DFT (r2SCAN) gives Bi2CuAgO4 in P-6m2 a direction-averaged hole mass m_h (harmonic mean) of 1.596 mₑ, a G_VRH of 18.91 GPa, a Hill Young's modulus E_H of 53.48 GPa, an elastic stiffness coefficient c11 of 132.5 GPa and an elastic stiffness coefficient c12 of 67.93 GPa. r2SCAN+D3(BJ)-ATM gives NbLu3O7 in Pnma, #62 a direction-averaged hole mass m_h (harmonic mean) of 1.873 mₑ. AM05 predicts that Sn2PbBaO6 in Amm2, #38 has a direction-averaged hole mass m_h (harmonic mean) of 1.375 mₑ. DFT (r2SCAN) gives Al3GaAs2P2 in Pm, #6 (remark: doubtful) a direction-averaged hole mass m_h (harmonic mean) of 0.304 mₑ. MS1 predicts that Al3In2P4Sb in Imm2, #44 has a direction-averaged hole mass m_h (harmonic mean) of 0.367 mₑ. EV93 gives Cd3STe2 in Imm2, #44 a direction-averaged hole mass m_h (harmonic mean) of 0.284 mₑ. DFT (r2SCAN) predicts that B6NP4As in P3m1, #156 has a direction-averaged hole mass m_h (harmonic mean) of 0.334 mₑ. DFT (r2SCAN) gives CuAu2AsO4 in P1, #1 (remark: doubtful: the gap is so narrow that the bands may be inverted) a direction-averaged hole mass m_h (harmonic mean) of 0.835 mₑ.